DFT results

Task: estimate the DFT (r2SCAN) result for ScYN2 (space group P4/mmm).
Answer: calculated energy gap 0.44 eV

Q: What does HSE06@PBE give for spinel MgGa2O4 (space group Fd-3m)?
A: The calculated energy gap is 5.00 eV.